Simulation summary

compound	symmetry	theory	tuned percentage of short-range HF exchange [%]	quadratic spread of the Wannier function used to tune the functional [Å²]
InS (indium(II) sulfide)	P6_3/mmc	an optimally tuned hybrid (PBE-based)	26.4	2.60